* tetragonal Ir₃RhIn₄ (I4/mmm, #139), (100) slab, 6.9 Å thick film: r²SCAN theoretical bandgap 0.0 eV
* Fe₄Ni₅, (100)-cut slab, film thickness ~11 Å, {110}-oriented with respect to the parent cubic axes, Co in place of the outermost Fe: GGA-PBEsol average nearest-neighbor distance 2.400 Å, geometric thickness (center to center of the outermost atoms) 9.823 Å, distance from a substituted site to the nearest host atom in the film 2.363 Å
* rhombohedral Nb₃W (R3̄m, #166), (0001) slab, 4.6 Å thick film: r²SCAN+SOC work function Φ 3.5 eV
* tetragonal BaAg₄Sb₂ (P4₂/mnm, #136): MS-B86bl (remark: doubtful: it includes the strain energy of another functional's geometry) formation enthalpy -0.4 eV atom⁻¹